Computed values

single-atom Sr on a suspended graphene monolayer with a 21.8° misorientation tilt grain boundary built from pentagons and heptagons | rev-vdW-DF2 on r2SCAN+rVV10 geometries (remark: the same calculation in r2SCAN+rVV10 missed its lab check) | Eb at the lowest-energy site, relative to the free atom (positive = bound): 1.60 eV | ETS (through-sheet penetration, free atom = 0): 9.44 eV | most favorable site energy, adatom on the perfect sheet as reference: -0.67 eV | relative energy of the pass-through transition state (zero: adatom on pristine sheet): 10.37 eV